DFT results

compound, symmetry, case, theory, remark, result
hexagonal La2O3, P-3m1, "Al on La's site next to interstitial H, charge +1, atom: O with 1 H at 0.98 Å and 5 La at 2.60 to 2.82 Å, 1.0 Å from the defect", PBEsol ΔSCF on r2SCAN geometries, such values missed their lab check, ΔE_B(O 1s) relative to the same site in the perfect lattice 2.39 eV; O 1s core-level shift with respect to the site-averaged pristine bulk value 2.13 eV
amorphous In-Ga-O with In:Ga = 1:1, -, "O atom (neighbours Ga at 1.82 Å (which has 4 O), Ga at 1.87 Å (5 O), In at 2.19 Å (5 O); 2.65 Å from the defect) at interstitial H (charge -1; as H on metal; nearest metals In at 1.8 Å, Ga at 2.9 Å, Ga at 3.0 Å, Ga at 3.2 Å and Ga at 3.3 Å)", r2SCAN ΔSCF, "not checked against measurements; a learned potential made the glass; usually not the lowest form at this charge; without the cell's charged background, about 0.2 eV higher per unit of positive charge", ΔE_B(O 1s) with respect to the pristine-film O average -0.60 eV
"In-Ga-Zn oxide (amorphous, 5:1:3 metal atomic ratio)", -, "O atom (neighbours Zn at 1.97 Å (which has 4 O), In at 2.18 Å (5 O), In at 2.20 Å (6 O), In at 2.25 Å (6 O)), defect-free, quenched sample 5", r2SCAN ΔSCF, not checked against measurements; a learned potential made the glass, ΔE_B(O 1s) with respect to the pristine-film O average -0.19 eV
clean (100) facet of the cubic polymorph of TaN (distorted structure), -, "O atom (bonded to 2 Ta of the surface) of adsorbed atomic O, coverage 0.65 per nm²", RPBE ΔSCF on r2SCAN+rVV10 geometries, "not checked against measurements; the thin slab distorts; the surface is metastable, as it has a lower form; a lower magnetic state wasn't used; the slab is probably too thin, so it may be 0.4 eV off; a bond of the surface opens", work-function-corrected O 1s binding energy shift vs. O with 2 bonded H neighbours in H2O vapour (Φ of the adsorbate-free surface added) -6.30 eV